Q: What does r2SCAN+D3(BJ) give for a neutral missing Al atom (5-fold site) in tetragonal La2Zn4Al3Si in #115 (vs. pure elements, 40 atoms/cell) (remark: doubtful)?
A: The energy of formation is 1.49 eV.

Q: What does MACE-MPA-0 (machine-learned potential) give for a neutral missing Mo atom in Chevrel-phase Mo6BiSe8 (vs. pure elements, 30 atoms/cell)?
A: The energy of formation is 1.62 eV.

Q: What does r2SCAN+D3(BJ) give for a neutral H interstitial in Ru2CuO6 in P42/mnm (36-atom cell, from the pure elements)?
A: The energy of formation is -0.95 eV.

Task: estimate the r2SCAN+rVV10 result for a neutral missing N atom in tetragonal MgRh2NiN in #123 (vs. pure elements, 30 atoms/cell).
Answer: energy of formation -0.02 eV

Task: estimate the r2SCAN meta-GGA result for a neutral missing Sb atom in orthorhombic ordered In0.75Al0.25As0.5Sb0.5 in #38 (vs. pure elements, 32 atoms/cell).
Answer: energy of formation 2.52 eV

Task: estimate the PET-OMat-S (machine-learned potential) result for a neutral missing Ni atom (next to 8 Al and 6 Ni) in tetragonal Ni3CuAl2 in #123 (vs. pure elements, 24 atoms/cell).
Answer: energy of formation 1.43 eV

Task: estimate the DFT (PBEsol) result for neutral P on the Co site in tetragonal SrCo2GeP in #107 (vs. pure elements, 25 atoms/cell).
Answer: energy of formation 1.74 eV

Q: What does PET-OMAD-S (machine-learned potential) give for neutral Te on the Se site (3-fold site) in triclinic Ge3SSeTe in #1 (vs. pure elements, 36 atoms/cell)?
A: The energy of formation is 0.35 eV.

Task: estimate the DFT-LDA result for a neutral Al interstitial in trigonal ordered AlAs0.75Sb0.25 in #156 (vs. pure elements, 64 atoms/cell) (remark: doubtful: it includes the strain energy of another functional's geometry).
Answer: energy of formation 2.25 eV

Q: What does PET-OMat-S (machine-learned potential) give for a neutral missing Al atom (site 4 of 4) in monoclinic ordered In0.5Al0.5P0.875As0.125 in #6 (vs. pure elements, 32 atoms/cell)?
A: The energy of formation is 4.20 eV.

Task: estimate the r2SCAN+rVV10 result for a neutral missing N atom (site 3 of 4) in monoclinic InAl2N2P in #8 (vs. pure elements, 36 atoms/cell).
Answer: energy of formation 3.76 eV

Q: What does MACE-MPA-0 (machine-learned potential) give for a neutral missing Se atom in a sheet of Ta2MoS5Se (vs. pure elements, 36 atoms/cell)?
A: The energy of formation is 2.02 eV.

Q: What does r2SCAN meta-GGA give for a neutral O interstitial in PBr5 in Pbcm (48-atom cell, Br-rich) (remark: doubtful: it includes the strain energy of another functional's geometry)?
A: The energy of formation is 1.15 eV.

Task: estimate the r2SCAN meta-GGA result for a neutral missing Zr atom in rhombohedral Zr2Nb5C3 in #166 (vs. pure elements, 40 atoms/cell).
Answer: energy of formation 2.71 eV

Task: estimate the r2SCAN meta-GGA result for neutral Ca on the Mg site (site 1 of 2) in tetragonal Ca5Mg4Y in #123 (vs. pure elements, 40 atoms/cell).
Answer: energy of formation 0.42 eV

Q: What does rev-vdW-DF2 give for a neutral missing Ca atom in rhombohedral CaRuPd2Ga4 in #166 (vs. pure elements, 32 atoms/cell) (remark: doubtful: it includes the strain energy of another functional's geometry)?
A: The energy of formation is 2.89 eV.

Task: estimate the HSE06 hybrid DFT result for a neutral Nb vacancy in NbV4In in F-43m (24-atom cell, from the pure elements) (remark: doubtful: it includes the strain energy of another functional's geometry).
Answer: energy of formation 3.41 eV

Task: estimate the r2SCAN meta-GGA result for a neutral missing Ni atom (next to 4 N) in tetragonal RbNiC2N2Br in #139 (vs. pure elements, 28 atoms/cell) (remark: doubtful).
Answer: energy of formation 4.23 eV

Q: What does N12 give for a neutral Zr vacancy in ZrPtS3Te in P3m1 (24-atom cell, from the pure elements) (remark: doubtful: it includes the strain energy of another functional's geometry)?
A: The energy of formation is 7.24 eV.

Q: What does vdW-DF3-opt2 give for a neutral Se-on-Hg antisite (next to 4 S) in Hg2Zn2S3Se in Cm (32-atom cell, from the pure elements) (remark: doubtful: it includes the strain energy of another functional's geometry)?
A: The energy of formation is 1.69 eV.

Task: estimate the BEEF-vdW result for a neutral missing Ni atom (site 2 of 3) in tetragonal Y2Ni4AuAs3 in #115 (vs. pure elements, 30 atoms/cell) (remark: doubtful: it includes the strain energy of another functional's geometry).
Answer: energy of formation 0.59 eV

Q: What does r2SCAN+D3(BJ)-ATM give for a neutral As interstitial in In5NAs4 in I-4 (30-atom cell, from the pure elements)?
A: The energy of formation is 3.02 eV.

Task: estimate the SCAN+rVV10 result for a neutral missing Pt atom (4-fold site) in tetragonal Ca2RhPt3Si4 in #115 (vs. pure elements, 40 atoms/cell) (remark: doubtful: it includes the strain energy of another functional's geometry).
Answer: energy of formation 3.42 eV

Q: What does HSE06+D3(BJ) give for neutral Li on the Te site in monoclinic Li3HTeO4 in #11 (vs. pure elements, 36 atoms/cell) (remark: doubtful: it includes the strain energy of another functional's geometry)?
A: The energy of formation is 5.55 eV.